First-principles data

NO* on Rh(111), slab cell with a surface area of 1.01 nm²
functional: rev-vdW-DF2
mean adsorption energy per adsorbate (negative if bound) (1.0 per nm²): -2.68 eV
mean adsorption energy per adsorbate (negative if bound) (4.0 per nm²): -2.65 eV
mean adsorption energy per adsorbate (negative if bound) (6.0 per nm²): -2.62 eV
mean adsorption energy per adsorbate (negative if bound) (7.9 per nm²): -2.60 eV
mean adsorption energy per adsorbate (negative if bound) (9.9 per nm²): -2.45 eV
mean adsorption energy per adsorbate (negative if bound) (11.9 per nm²): -2.31 eV

C₆H₆* on Ru(101̄5), slab cell with a surface area of 1.35 nm²
functional: r²SCAN+rVV10//rev-vdW-DF2
remark: not checked against measurements
mean adsorption energy per adsorbate (negative if bound) (0.7 per nm²): -2.88 eV
mean adsorption energy per adsorbate (negative if bound) (1.5 per nm²): -2.83 eV
mean adsorption energy per adsorbate (negative if bound) (2.2 per nm²): -2.64 eV
mean adsorption energy per adsorbate (negative if bound) (3.0 per nm²): -2.45 eV